According to DFT (r2SCAN), Ag3 La1 O6 (space group C2/m) has a rigidity modulus of 32 GPa and an elastic modulus (E) of 86 GPa.
At the r²SCAN+U with independent particles and HSE06's gap, at long wavelengths level, Fe1 Mg1 O4 Sc1 (space group R3m) (gap: HSE06, wavelength: 193, thickness: 500) shows an index of refraction n(λ → ∞) at the independent-particle level of 1.99 and a zero-frequency birefringence at the independent-particle level of 0.046.
According to DFT (r2SCAN), Co1 Fe3 Si4 (space group P3) has a formation energy per atom of -0.34 eV atom⁻¹.
According to DFT-PBEsol, the (11-20) surface of Pt4PbGe6P6 (space group R-3) has a γ_surf of 1.31 J m⁻².
According to DFT (r2SCAN), Te4 Zr5 (space group I4/m) has an average interband ε_2 from 800 to 2500 nm of 30.4, an average 700–1350 nm optical absorption per particle volume for a small spherical nanoparticle in water of 7.3 μm² per μm³ and an average 400–700 nm optical absorption per particle volume for a small spherical nanoparticle in water of 19.7 μm² per μm³.
According to DFT (r2SCAN), Zr2GeN4 (space group Fd-3m) has a density of 5.93 g/cm^3, an energy relative to competing phases of 175 meV atom⁻¹, a cohesive energy (E_coh) of 6.00 eV atom⁻¹ and a density of states at the Fermi level of 0.12 per eV per atom.
At the DFT (r2SCAN) level, K2 O6 Sb1 Ta1 (space group R3) shows a volume of 15.4 Å³ per atom.
According to DFT (r2SCAN), H4 N1 O3 W1 (space group P-4m2) has a density of 6.68 g/cm^3, an energy relative to competing phases of 48 meV atom⁻¹, a cohesive energy (E_coh) of 4.58 eV atom⁻¹ and a density of states at the Fermi level of 0.11 per eV per atom.
At the r²SCAN+rVV10 level, the (11-20) face of lithium metavanadate (LiVO3) (space group R3c) shows a γ_surf of 1.05 J m⁻².
According to hybrid DFT (HSE06), B1 Bi1 Mg1 O6 Si1 (space group P2_1/c) has a calculated E_g^dir of 4.81 eV, a density of 5.84 g/cm^3 and an energy relative to competing phases of 77 meV atom⁻¹.
At the DFT (r2SCAN) level, the (101) surface of YSc2Zr2N5 (space group C2/m) shows a WF of 1.86 eV.
According to Boltzmann equation in PET-MAD, on a structure that the potential relaxed and DFT didn't, Cd1 Mg1 S2 (space group R3m) (temperature: 300) has an isotropic average of the lattice thermal conductivity κ_l at 300 K from MLP-based BTE calculations of 8.34 W m⁻¹ K⁻¹, a largest principal value of the lattice thermal conductivity tensor at 300 K (machine learning interatomic potential, phonon BTE) of 10.54 W m⁻¹ K⁻¹, a Boltzmann-transport lattice thermal conductivity κ_l along the poorest-conducting direction at 300 K from a machine-learned force field of 3.93 W m⁻¹ K⁻¹, a ratio of maximum to minimum directional lattice thermal conductivity at 300 K from the Boltzmann transport equation with a machine learning interatomic potential of 2.68, a direction-averaged LTC in the isotopically pure limit at 300 K (MLP-based phonon BTE) of 8.72 W m⁻¹ K⁻¹ and a four-phonon scattering rate normalized to the total rate for heat-carrying phonons at 300 K (BTE with MLP force constants) of 15.9 %.